Calculated properties

r2SCAN meta-GGA run on SnBi [Cmce], (001) face, t_film = 6.5 Å (remark: doubtful) finished: electronic DOS in a window of about ±0.2 eV centered on the Fermi energy = 0.305 states/eV per atom
r2SCAN meta-GGA run on alpha-Ti [P63/mmc] finished: electronic DOS in a window of about ±0.2 eV centered on the Fermi energy = 0.903 states/eV per atom, mean carrier speed at the Fermi energy = 3.019 10⁵ m/s